{"compound": "ordered AlSb0.75As0.25", "space_group": "No. 215", "system": "substitutional strontium impurity at the aluminum site, atomically ordered alloy", "method": "r2SCAN+rVV10", "Q_Bader(Sr), q = 0 [e]": 1.39, "Q_Bader(Sr), q = -1 [e]": 1.40}